[PBEsol+SOC] Co₄PdPt₃ (space group P4mm): theoretical band gap = 0.0 eV
[PBEsol+D3] MgZnO2 (space group R-3m): theoretical band gap = 2.7 eV [lab value: Mg0.5Zn0.5O (alloy): band gap 4.5 eV (film, metastable solid solution)]
[MACE-MPA-0 (machine-learned potential)] MoSbBi (space group C2/m) (remark: doubtful: it includes the strain energy of another functional's geometry): formation energy = 0.1 eV/atom
[HSE06] SnAl₂Te (space group I4̄2d), on the lattice of Al2SnSe: theoretical smallest direct gap = 1.573 eV, hole mass (harmonic mean over directions) = 0.310 m_e
[r2SCAN] ordered In₀.₁₂₅Ga₀.₆₂₅Al₀.₂₅P₀.₂₅As₀.₇₅ (space group Fmm2), -4.5% biaxial strain in the (001) plane, other dimensions held: theoretical smallest direct gap = 1.558 eV
[HSE03+SOC] Zn₂WZr₅ (space group I4/mmm), -1% biaxial strain in the (110) plane: density of states within about 0.2 eV of the Fermi level = 0.967 states/eV per atom
[HSE06] Ni2In (space group P-3m1): density of states within about 0.2 eV of the Fermi level = 0.395 states/eV per atom
[r2SCAN] CrMn2Pd (space group Fm-3m) (remark: doubtful: the cell is unstable against strain in DFT): shear modulus (Hill average) = 39.59 GPa, Young's modulus (Hill average) = 106.2 GPa, elastic constant C11 = 133.7 GPa, elastic constant C12 = 100.4 GPa, elastic constant C44 = 69.77 GPa, Poisson's ratio (Hill average) = 0.341
[MACE-MPA-0 (machine-learned potential)] Pt₃Mo (space group Pmmm): elastic Debye temperature = 332.9 K
[HSE06] Ni₂KTe₂ (space group I4/mmm) (remark: doubtful: it relaxed to a cell whose proportions differ from the given one's by over 8%): volume = 24 Å³/atom
[HSE06] ordered Cd₂Se₀.₅S₀.₅Po (space group C2): theoretical band gap = 0.7 eV
[PBEsol+D3] ordered Mg₀.₅Cd₀.₂₅Zn₀.₂₅O (space group Pm), -0.8% uniaxial strain along [100]: energy relative to the unstrained cell = 0.163 meV/atom, uniaxial stress, positive in tension = -0.519 GPa
[PBEsol] K3Cl2Br (space group P-3m1) (remark: without LO-TO splitting): highest zone-center phonon = 176 cm-1
[PBEsol] Al₄AgCo₂Ir (space group C2): formation energy = -0.5 eV/atom
[HSE06] KAsSe3 (space group Immm), on the lattice of KAsS3: theoretical smallest direct gap = 0.680 eV
[M06-SX] InSnBi (space group I4mm): density of states within about 0.2 eV of the Fermi level = 0.439 states/eV per atom, mean Fermi velocity = 12.54 10⁵ m/s